Compound & Symmetry & Case & Method & Result & experiment \\
\hline
FrAtBr & P4mm & - & r2SCAN & ΔE$_f$ -1.28 eV per atom & - \\
CuNiF6 & P-1 & - & HSE06 & ΔE$_f$ -1.67 eV per atom & - \\
Tl$_2$TeO$_6$ & P$\bar{3}$1m & - & r2SCAN & cell volume per atom 12.9 Å³ per atom & - \\
Tl$_3$SbS$_3$ & R3m & - & r2SCAN+rVV10 & mass per unit volume 7.02 g cm⁻³; energy relative to the most stable decomposition products 134 meV per atom; cohesive energy of the solid 3.02 eV per atom & - \\
AlInMgS$_4$ & I$\bar{4}$ & - & PBE & ΔE$_f$ -1.00 eV per atom & - \\
BiIn$_5$AuAg$_2$ & Ima2 & - & r2SCAN & elastic shear modulus 17 GPa; elastic modulus (E) 47 GPa & - \\
YFe2B2 & I4/mmm & compare: mixture & RPBE against the same mixture & RPBE energy relative to the mixture of competing phases -48 meV per atom & - \\
TaTiB$_4$ & P6/mmm & - & r2SCAN & cell volume per atom 8.8 Å³ per atom & - \\
Ni$_3$Mo$_2$Ta$_{10}$ & Cmmm & - & r2SCAN & mass per unit volume 14.82 g cm⁻³; cohesive energy of the solid 7.06 eV per atom; density of states at the Fermi energy 0.85 per eV per atom & - \\
LiAuB2S5 & C2221 & - & r2SCAN & mass per unit volume 3.30 g cm⁻³; energy relative to the most stable decomposition products 32 meV per atom; cohesive energy of the solid 4.13 eV per atom & - \\
InPbTl$_3$Te$_3$ & Fmm2 & - & r2SCAN+rVV10 & elastic shear modulus 16 GPa; elastic modulus (E) 40 GPa & - \\
Fe$_4$TmBaO$_7$ & C2 & - & r2SCAN+U & cell volume per atom 13.6 Å³ per atom & - \\
Li3Rh3In2 & Pn-3m & - & r2SCAN & magnetization M 0.00 Bohr magnetons per atom & - \\
samarium aluminate perovskite & - & - & HSE06 & ΔE$_f$ -3.43 eV per atom & formation enthalpy = -1790 kJ/mol (perovskite, 298 K) \\
LaMn3N & Pm-3m & - & r2SCAN & largest atom-resolved magnetic moment 3.18 μ_B; μ$_{0M}$ 1.40 T; magnitude of the spin polarisation P at the Fermi energy 64 %; magnetic energy difference ΔE = E$_{other}$ − E$_{FM}$ (lowest-energy other order) 46 meV per magnetic atom & - \\
WTmO$_4$Cl & P$\bar{1}$ & - & HSE06 & mass per unit volume 6.29 g cm⁻³; energy relative to the most stable decomposition products 13 meV per atom & - \\